{"formula": "2H-WS2", "sg": "P63/mmc", "case": "Ta on W's site next to a vacancy of S, 2H polytype, at the measured lattice, charge -1, atom: W with 5 S at 2.38 to 2.40 Å and 1 Ta at 3.04 Å, 2.4 Å from the defect", "xc": "PBEsol ΔSCF on r²SCAN geometries", "remark": "such values missed their lab check, which had only other elements", "W 4f core-level shift (CLS) referenced to the ideal bulk crystal [eV]": -0.66}